Simulation summary

a-In–Ga–Zn–O with cation ratio In:Ga:Zn = 2:3:1, O atom (bonded to 1 In and 2 Ga; 2.99 Å from the defect) at an O vacancy holding one H (charge +1; as H on metal; the missing O was bonded to 1 In and 2 Ga; nearest metals Ga at 1.6 Å, In at 2.5 Å, Ga at 2.8 Å, Ga at 2.8 Å and In at 3.2 Å) by r²SCAN (remark: such values missed their lab check; a learned potential made the glass; includes a lasting rearrangement of the glass) → nuclear quadrupole coupling constant C_Q of ¹⁷O 4.73 MHz, electric-field-gradient (EFG) asymmetry η 0.32
amorphous Ga-Zn oxide (Ga:Zn = 5:1), O atom (bonded to 3 Ga; 3.77 Å from the defect) at an O vacancy holding one H (charge +1; as H on metal; the missing O was bonded to 3 Ga; nearest metals Ga at 1.9 Å, Ga at 2.0 Å, Ga at 2.3 Å, Ga at 3.4 Å and Ga at 3.4 Å) by r²SCAN (remark: such values missed their lab check; a learned potential made the glass) → nuclear quadrupole coupling constant C_Q of ¹⁷O 6.09 MHz, electric-field-gradient (EFG) asymmetry η 0.34
a-In–Ga–Zn–O with cation ratio In:Ga:Zn = 3:1:1, O atom (bonded to 1 In, 1 Ga and 1 Zn at 1.82 to 2.04 Å), quenched sample no. 5, free of defects by LAK on r2SCAN geometries (remark: such values missed their lab check; a learned potential made the glass) → nuclear quadrupole coupling constant C_Q of ¹⁷O 4.60 MHz
amorphous InGaZnO4 generated with a cooling rate of 3 K/ps, O atom (bonded to 2 In and 1 Zn at 1.93 to 2.09 Å), quenched sample no. 6, free of defects by r2SCAN with semicore states (remark: such values missed their lab check; a learned potential made the glass) → nuclear quadrupole coupling constant C_Q of ¹⁷O 3.89 MHz
amorphous gallium-zinc oxide (1:5 Ga:Zn), O atom (bonded to 1 Ga and 2 Zn; 2.86 Å from the defect) at interstitial H (charge -1; as H on metal; nearest metals Zn at 1.7 Å, Zn at 1.7 Å, Ga at 2.9 Å, Zn at 3.2 Å and Zn at 3.2 Å) by r²SCAN (remark: such values missed their lab check; a learned potential made the glass; usually not the lowest form at this charge) → nuclear quadrupole coupling constant C_Q of ¹⁷O 4.63 MHz, electric-field-gradient (EFG) asymmetry η 0.32
a-In–Ga–Zn–O with cation ratio In:Ga:Zn = 1:2:1, O atom (bonded to 1 In and 3 Ga; 2.96 Å from the defect) at interstitial H (charge -1; as H on metal; nearest metals In at 1.7 Å, Ga at 1.8 Å, Ga at 2.5 Å, Zn at 3.1 Å and Ga at 3.4 Å) by HSE06 on r2SCAN geometries (remark: such values missed their lab check; a learned potential made the glass; usually not the lowest form at this charge; includes a lasting rearrangement of the glass) → nuclear quadrupole coupling constant C_Q of ¹⁷O -2.31 MHz
amorphous indium-gallium oxide (1:5 In:Ga), O atom (bonded to 3 Ga; 2.82 Å from the defect) at an O vacancy holding one H (charge -1; as H on metal; the missing O was bonded to 1 In and 2 Ga; nearest metals Ga at 1.3 Å, Ga at 2.0 Å, In at 2.2 Å, Ga at 3.5 Å and Ga at 3.6 Å) by r²SCAN (remark: such values missed their lab check; a learned potential made the glass; metals trap two of the electrons, and in HSE06 such forms are almost never as stable as charge +1) → nuclear quadrupole coupling constant C_Q of ¹⁷O 7.05 MHz, electric-field-gradient (EFG) asymmetry η 0.33
amorphous In-Ga oxide (In:Ga = 2:1), O atom (bonded to 2 In and 2 Ga; 3.33 Å from the defect) at an O vacancy holding one H (charge +1; as H on metal; the missing O was bonded to 4 In; nearest metals In at 2.1 Å, In at 2.1 Å, In at 2.4 Å, In at 2.5 Å and Ga at 3.4 Å) by LAK on r2SCAN geometries (remark: such values missed their lab check; a learned potential made the glass) → nuclear quadrupole coupling constant C_Q of ¹⁷O 3.23 MHz
amorphous gallium-zinc oxide (2:1 Ga:Zn), O atom (bonded to 3 Ga; 3.70 Å from the defect) at an O vacancy (charge +2; the missing O was bonded to 2 Ga and 2 Zn; nearest metals Ga at 2.2 Å, Zn at 2.4 Å, Ga at 2.4 Å, Zn at 2.7 Å and Zn at 2.8 Å) by HSE06 on r2SCAN geometries (remark: such values missed their lab check; a learned potential made the glass) → nuclear quadrupole coupling constant C_Q of ¹⁷O 5.50 MHz
amorphous In-Ga-Zn oxide (In:Ga:Zn = 2:1:2), O atom (bonded to 3 In at 2.04 to 2.07 Å), defect-free, quenched sample 5 by r2SCAN with semicore states (remark: such values missed their lab check; a learned potential made the glass) → nuclear quadrupole coupling constant C_Q of ¹⁷O 4.51 MHz
amorphous In-Ga-Zn oxide (In:Ga:Zn = 1:3:6), O atom (bonded to 1 Ga and 3 Zn at 1.87 to 2.06 Å), defect-free, quenched sample 7 by LAK on r2SCAN geometries (remark: such values missed their lab check; a learned potential made the glass) → nuclear quadrupole coupling constant C_Q of ¹⁷O -2.27 MHz
amorphous indium-zinc oxide (1:2 In:Zn), O atom (bonded to 2 In and 2 Zn; 3.02 Å from the defect) at an O vacancy (charge 0; the missing O was bonded to 2 In and 2 Zn; nearest metals In at 1.7 Å, Zn at 2.1 Å, Zn at 2.4 Å, In at 2.6 Å and Zn at 3.2 Å) by LAK on r2SCAN geometries (remark: such values missed their lab check; a learned potential made the glass; it may ionize in a larger cell; the sign means little, as η is near 1) → nuclear quadrupole coupling constant C_Q of ¹⁷O -2.24 MHz